{"formula": "OH/H-terminated Ge(100)-(2×1) (one of each per dimer, all OH on the same side of the dimer row)", "case": "band of the bend of OH bonded to Ge (4 modes per cell) at the reacting site before the step O-H* + SiMe3(NMe2) → O-SiMe3* + HNMe2, 1.3 nm² supercell", "xc": "DFT-PBEsol", "remark": "not checked against measurements", "infrared intensity (per cell, field normal to the surface) [km/mol]": 130}
{"formula": "α-cristobalite SiO2(101) with 4.9 single silanols per nm²", "case": "band of the Si-O stretch of O bonded to Hf and Si (mixed with the Hf-O stretch of O bonded to Hf and Si; motion of the slab's own bonds; one mode per cell) at the reacting site after the step O-Hf(C5H5)(NMe2)2* → O-HfH(C5H5)(NMe2)* + MeN=CH2 (earlier: HfCp(NMe2)3 binds at O-H and loses NMe2 as HNMe2), 1.6 nm² cell", "xc": "DFT-PBEsol", "remark": "not checked against measurements; the product may have lower forms", "infrared intensity (per cell, field normal to the surface) [km/mol]": 380}
{"formula": "(0001) face of beta-Si3N4 carrying 6.0 NH2 sites and 6.0 NH sites per nm²", "case": "band of the N-H stretch of hydrogen-bonded NH bonded to two Si (2 modes per cell) at the reacting site after the step N-H* + SiMe2(NMe2)2 → N-SiMe2(NMe2)* + HNMe2, 1.5 nm² supercell", "xc": "DFT-PBEsol", "remark": "not checked against measurements; the product may have lower forms", "infrared intensity (per cell, field normal to the surface) [km/mol]": 79}
{"formula": "hydroxylated m-HfO2(-111) surface (OH coverage: 2.3 nm⁻² terminal, 2.3 nm⁻² bridging)", "case": "band of the rock of CH3 bonded to Si (mixed with the bend of OH bonded to two Hf; antisymmetric Si-C stretch of CH3 bonded to Si; the 2nd highest in wavenumber of 3 such; 2 modes per cell) at the reacting site after the step O-H* + SiMe3Cl → O-SiMe3* + HCl, 1.3 nm² supercell", "xc": "r2SCAN+rVV10", "remark": "not checked against measurements; the product may have lower forms", "infrared intensity (per cell, field normal to the surface) [km/mol]": 7.9}
{"formula": "H/Si0.5Ge0.5(100)-(2×1) with two H per dimer (one on each atom)", "case": "band of the Si-H stretch of SiH bonded to three Ge (mixed with the Si-H stretch of SiH bonded to two Ge and Si; one mode per cell) at the reacting site before the step Si-H* + Hf(NMe2)4 → Si-Hf(NMe2)3* + HNMe2, 1.2 nm² supercell", "xc": "DFT-PBEsol", "remark": "not checked against measurements; one random arrangement of the alloy", "infrared intensity (per cell, field normal to the surface) [km/mol]": 0.1}
{"formula": "hydroxyl-covered (0001) face of alpha-Al2O3 with 15.3 bridged OH groups/nm²", "case": "band of the O-H stretch of hydrogen-bonded OH bonded to two Al and Hf (the higher in wavenumber of 2 such; one mode per cell) at the reacting site after the step O-HfCl3* + H2O → O-HfCl2(OH)* + HCl (earlier: HfCl4 binds at O-H and loses Cl as HCl), 1.4 nm² supercell", "xc": "DFT-PBEsol", "remark": "not checked against measurements; the product may have lower forms; rough, from few k-points", "infrared intensity (per cell, summed over both in-plane directions) [km/mol]": 910}
{"formula": "Si(001)-2×1 surface without adsorbates", "case": "band of the symmetric Ge-H stretch of GeH3 bonded to Si (one mode per cell) at the reacting site after the step GeH4(g) → GeH3* + H* (at the two atoms of one dimer (bare Si and bare Si)), 2.4 nm² supercell", "xc": "DFT-PBEsol", "remark": "not checked against measurements; the product may have lower forms", "infrared intensity (per cell, field normal to the surface) [km/mol]": 23}
{"formula": "AlN(0001) with H2O on one quarter of the topmost Al atoms and OH on all the others", "case": "band of the O-H stretch of hydrogen-bonded OH2 bonded to Al (the 5th highest in wavenumber of 6 such; one mode per cell), 1.0 nm² supercell", "xc": "DFT-PBEsol", "remark": "not checked against measurements; the slab has an unscreened polarization field; rough, from few k-points", "infrared intensity (per cell, summed over both in-plane directions) [km/mol]": 2500}